First-principles data

formula, symmetry, case, method, remark, energy of formation [eV]
Pb₇S₃Se₃Te, P1, "neutral Te_Se (site 3 of 3), 28-atom cell, from the pure elements", MACE-MPA-0 (machine-learned potential), -, 0.5
Ru2PtAg, Cm, "neutral Pt-on-Ag antisite, 36-atom cell, from the pure elements", GGA-PBEsol, -, -0.3
SnGe₆STe₆, Cm, "neutral V_Ge (site 6 of 6), 42-atom cell, from the pure elements", GGA-PBEsol, -, 0.5
SnSi3, P3m1, "neutral Sn vacancy (site 2 of 3), 36-atom cell, Si-rich", SOGGA11, doubtful: it includes the strain energy of another functional's geometry, 2.4
Hf₂ZrSe₂Te₄, P3m1, "neutral V_Te (site 2 of 4), 36-atom cell, from the pure elements", SevenNet-l3i5 (machine-learned potential), doubtful: it includes the strain energy of another functional's geometry, 2.4
Ti₄VCrN₆, C2/m, "neutral Vac_Ti (site 1 of 2), 24-atom cell, from the pure elements", PET-OMat-S (machine-learned potential), -, 2.8
AgAu₃Cu₂Sn₂, Pm, "neutral V_Sn (8-fold site), 32-atom cell, from the pure elements", optB88-vdW, doubtful: it includes the strain energy of another functional's geometry, 0.1
PdAu₂Sn₂, C2/c, "neutral Pdᵢ, 30-atom cell, from the pure elements", BEEF-vdW, doubtful: it includes the strain energy of another functional's geometry, 1.0
MnCoPd₆, P4/mmm, "neutral V_Pd (next to 4 Mn and 8 Pd), 32-atom cell, from the pure elements", PET-OMat-S (machine-learned potential), -, 1.5
Pt2PdNi9, P4/mmm, "neutral Pd vacancy, 48-atom cell, from the pure elements", BEEF-vdW, doubtful: it includes the strain energy of another functional's geometry, 1.2
Ba₂MgGa₃Al₄, P-4m2, "neutral V_Al (site 3 of 3), 30-atom cell, from the pure elements", PET-OMat-S (machine-learned potential), -, 0.4
La₃In₃Ga, P-1, "neutral In_Ga, 28-atom cell, from the pure elements", HSE, doubtful: it includes the strain energy of another functional's geometry, 0.2
Nb₂WMoSi₈, Cmm2, "neutral V_Si (next to 4 Nb, 5 Si and 1 W), 36-atom cell, from the pure elements", r²SCAN, -, 3.0
Hg₃ZnS₄, P-43m, "neutral V_S, 32-atom cell, from the pure elements", GGA-PBEsol, -, 1.6
BeCd₂Zn₅Te₈, R3m, "neutral V_Te (site 6 of 8), 48-atom cell, from the pure elements", r²SCAN+rVV10, -, 3.6
InGa3AlN5, R3m, "neutral In-on-Ga antisite (site 3 of 3), 40-atom cell, from the pure elements", r²SCAN+D3(BJ), doubtful: it includes the strain energy of another functional's geometry, 1.5